Simulation summary

formula  space group  method  result
tetragonal Ga₃AuPt₄La₂  P-4m2  r²SCAN  theoretical E_g^SOC 0.00 eV
orthorhombic Cr₂C  Pbcn  r²SCAN  bulk elastic modulus 140 GPa
cubic ordered InAs₀.₇₅P₀.₂₅  P-43m  r2SCAN+rVV10 shifted to the HSE06 gap  direct absorption coefficient at 589 nm 9.0 per μm; photovoltaic efficiency limit of a 0.5 μm film from direct optical transitions 20.2 %
tetragonal Sn₄Cu₉Ca  I4/mcm  r²SCAN  intraband plasma frequency 3.06 eV; rms band velocity at the Fermi level 5.52 ×10⁵ m/s; product of resistivity and mean free path 31.0 ×10⁻¹⁶ Ω m²; minimum plasma frequency 2.85 eV; largest principal value of ω_p 3.16 eV; ρλ product along the best axis 29.0 ×10⁻¹⁶ Ω m²
YBiS  P4/nmm  r2SCAN+rVV10  Fermi-level DOS projected onto Y 4d orbitals (per eV per Y atom) 0.14; Fermi-level DOS projected onto Bi 6s orbitals (per eV per Bi atom) 0.046; Fermi-level DOS projected onto Bi 6p orbitals (per eV per Bi atom) 0.64; Fermi-level DOS projected onto S 3p orbitals (per eV per S atom) 0.035
trigonal AlHgIO₆  P-31c  r²SCAN  r²SCAN energy gap without spin-orbit interaction 1.51 eV
tetragonal ZnCu₄Zr₅  P4/mmm  r²SCAN  average QTAIM charge of Zr 1.22 e; average QTAIM charge of Cu -1.25 e; average QTAIM charge of Zn -1.08 e
monoclinic NiMg₈Li₂  C2/m  r²SCAN  interband ε_2 at 0.5 eV 55; interband ε_2 at 0.75 eV 27; interband ε_2 at 1 eV 20; interband ε_2 at 1.25 eV 28; interband ε_2 at 1.5 eV 43; interband ε_2 at 2 eV 23
C5H11CuNO7S  P21  r2SCAN+rVV10  magnetic moment per atom 0.00 μB/atom
Zr2MoRh  Fm-3m  r²SCAN  intraband plasma frequency 5.34 eV; rms band velocity at the Fermi level 5.19 ×10⁵ m/s; product of resistivity and mean free path 10.2 ×10⁻¹⁶ Ω m²
monoclinic Au₂NaFr₂  C2/c  r²SCAN  per-atom electron population of the occupied Au(5d) states 9.9; Au 5d-band center vs. E_F (occupied states) -4.01 eV
C12H8CuN2O4  Cc  HSE06  theoretical band gap E_g 4.00 eV
SrEuTiO4  I4mm  r²SCAN  n-type DOS effective mass 5.8 mₑ; conduction-band effective DOS at 300 K 3.5e+20 cm⁻³; separation between the lowest conduction band and the next one of the same spin 0.23 eV; effective hole mass 30 mₑ; density of states effective mass of holes 35 mₑ; VB effective density of states at 300 K 5.2e+21 cm⁻³
rhombohedral TeS₂  R-3m  r2SCAN+rVV10  Bader volume averaged over Te sites 19.6 Å3; Bader volume averaged over S sites 27.6 Å3
Ga2Te5  C2/m  r2SCAN+rVV10  electron m* at 14° relative to the a axis 0.24 mₑ; b-axis electron effective mass 0.36 mₑ; m_e* (14° from c*) 5.2 mₑ
rhombohedral NiMn₃Zr₂  R-3m  r²SCAN  lightness (L*) 79; a* value -2; CIELAB b* 3; CIELAB chroma C* 4
monoclinic SnAc₂Br₈  C2/m  r2SCAN+rVV10  per-atom electron population of the occupied Ac(6d) states 1.6; per-atom electron population of the occupied Ac(5f) states 0.4; centroid of the occupied Ac 5f PDOS (E_VBM = 0) -2.14 eV; per-atom electron population of the occupied Sn(5s) states 2.0; centroid of the occupied Sn 5s PDOS (E_VBM = 0) -4.78 eV; per-atom electron population of the occupied Sn(5p) states 1.4
monoclinic AuCs₄Sb  C2/c  r²SCAN  per-atom electron population of the occupied Cs(5p) states 6.0; centroid of the occupied Cs 5p PDOS (E_VBM = 0) -10.00 eV; per-atom electron population of the occupied Au(5d) states 9.9; centroid of the occupied Au 5d PDOS (E_VBM = 0) -3.59 eV; per-atom electron population of the occupied Sb(5s) states 1.8; centroid of the occupied Sb 5s PDOS (E_VBM = 0) -7.13 eV
tetragonal Al₃CuSr  I4mm  r²SCAN  interband ε_2 at 0.5 eV 27; interband ε_2 at 0.75 eV 29; interband ε_2 at 1 eV 22; interband ε_2 at 1.25 eV 24; interband ε_2 at 1.5 eV 17; interband ε_2 at 2 eV 21
monoclinic TlCuSO₅H  P2₁/m  r2SCAN+U+rVV10  hydrogen electric field gradient (V_zz) 3.96 ×10²¹ V/m²; H-site field-gradient asymmetry parameter 0.02; absolute value of the nuclear quadrupole coupling constant of hydrogen 0.274 MHz; H NQR frequency ν_NQR (highest line) 0.207 MHz; sulfur electric field gradient (V_zz) 3.44 ×10²¹ V/m²; S-site field-gradient asymmetry parameter 0.24
tetragonal AgMg₄Sc₅  P4/mmm  r²SCAN  real part ε_1 of the complex permittivity for 633 nm light -3.3; imaginary part of the relative permittivity at 633 nm 17
tetragonal InPd₆Pa  P4/mmm  r²SCAN  lightness (L*) 81; a* value -1; CIELAB b* 2; CIELAB chroma C* 2
hexagonal Pb₃La₅Sb  P6₃/mcm  r²SCAN  lightness (L*) 74; a* value -2; CIELAB b* 5; CIELAB chroma C* 6
HoTi2Ga4  I4/mmm  r²SCAN  G 63.1 GPa; Young's modulus E 157 GPa; ν 0.25; density 7.30 g cm⁻³; bulk modulus under hydrostatic loading 103 GPa; A^U 0.41